| Crystal | System | Functional | Remark | Result |
|---|---|---|---|---|
| a Ga vacancy with added H near the interface of amorphous HfO2 on amorphous InGa3Zn2O8 | 3.0 Å into the amorphous InGa3Zn2O8 from interface 1 | r²SCAN | one site in one model; one charge is only metastable; the glass itself may hold the carrier; the passivant doesn't stay bonded at the defect; the defect moves or rebonds away from this site; includes a wider rearrangement of the stack; its depth differs with its charge; the same calculation in HSE06 missed its lab check | Fermi level above the amorphous InGa3Zn2O8 VBM at which charge states +3 and +1 have equal formation energy -0.02 eV; Fermi level above the amorphous InGa3Zn2O8 VBM at which charge states +2 and +1 have equal formation energy -0.54 eV |
| near-interfacial H_i defect in an a-Al2O3/a-InGa3Zn2O8 stack | 0.1 Å inside a-InGa3Zn2O8 from interface 2, coordinated by 1 O (q = +1) or by 1 Ga and 1 In (q = -1) | HSE | one site in one model; one charge is only metastable; the glass itself may hold the carrier; includes a wider rearrangement of the stack; this method missed its lab check | Fermi level above the amorphous InGa3Zn2O8 VBM at which charge states +1 and -1 have equal formation energy 3.78 eV; trap depth below the conduction band of amorphous InGa3Zn2O8, +1/-1 transition -0.92 eV; Fermi level above the amorphous Al2O3 VBM at which charge states +1 and -1 have equal formation energy 3.40 eV; trap depth below the conduction band of amorphous Al2O3, +1/-1 transition 2.03 eV |